Calculated properties

crystal, case, theory, remark, E_a from the adsorbed state [eV], transition-state energy referenced to the reactants at infinite separation [eV]
monoclinic HfO₂(001) after amination to coverages of 3.8 nm⁻² bridging NH₂ and 3.8 nm⁻² bridging OH, "reaction NH2* + BuSH → SBu* + NH3 (BuSH = butanethiol), cell footprint 1.06 nm²", HSE06-D3(BJ)//r2SCAN+rVV10, r2SCAN+rVV10 missed its lab check on barriers; the slab has a lower form, 0.50, -0.46